Computed values

Formula  Space group  Functional  Result
Ni$_{2}$CuGa  Pmmn, No. 59  r²SCAN  permittivity at 633 nm (ε1) -6.0; permittivity at 633 nm (ε2) 15
Y$_{2}$CuGe  P2$_{1}$/m, No. 11  r²SCAN  electrons per atom (filled shells, Y 4d) 2.0; band centre from the Fermi level (filled shells, Y 4d) -1.94 eV; electrons per atom (filled shells, Cu 3d) 9.7; band centre from the Fermi level (filled shells, Cu 3d) -3.34 eV; electrons per atom (filled shells, Ge 4s) 1.4; band centre from the Fermi level (filled shells, Ge 4s) -8.70 eV
Sn$_{3}$Sb  P4/mmm, No. 123  r2SCAN+rVV10  states at Fermi level with spin-orbit coupling 0.58 per eV per atom
LaRh4Bi12  Im-3  r2SCAN+rVV10  states at Fermi level with spin-orbit coupling 0.73 per eV per atom
C$_{9}$H$_{12}$Cu$_{2}$N$_{8}$O$_{3}$  P$\bar{1}$, No. 2  r2SCAN+rVV10  shear modulus 6.8 GPa; Young's modulus 17.9 GPa; Poisson ratio 0.31; density 2.04 g/cm³; hydrostatic bulk modulus 11.9 GPa; universal anisotropy index 6.7
Y5IrS4  I4/mmm  r²SCAN  resistivity times mean free path along worst axis 45.7 ×10⁻¹⁶ Ω m²
La$_{3}$Cu$_{2}$Zn$_{2}$Si$_{4}$  Immm, No. 71  r²SCAN  field gradient Vzz (Cu) -1.33 ×10²¹ V/m²; field gradient's asymmetry (Cu) 0.49; quadrupole coupling size (Cu) 7.07 MHz; highest NQR line (Cu) 3.68 MHz; field gradient Vzz (Zn) 4.07 ×10²¹ V/m²; field gradient's asymmetry (Zn) 0.44
LaGdO2  R-3m  r²SCAN  mean Bader charge (La) 1.07 e; mean Bader charge (Gd) 1.85 e; mean Bader charge (O) -1.46 e
Cr$_{5}$SnS$_{8}$  Cm, No. 8  r²SCAN  energy of formation -0.9 eV/atom
Ag3FeF8  P1  r2SCAN+U  volume 16 Å³/atom
GaCo2ScY  Imm2  r²SCAN  volume 17 Å³/atom
LaNiBN  P4/nmm, No. 129  r²SCAN  unscreened plasma energy of free electrons 4.64 eV; least unscreened plasma energy over polarisations 3.80 eV; lowest plasmon 12.85 eV; sunlight absorbed by an opaque piece 49 %; daylight through a 10 nm film 42 %; width of hyperbolic range 0.00 eV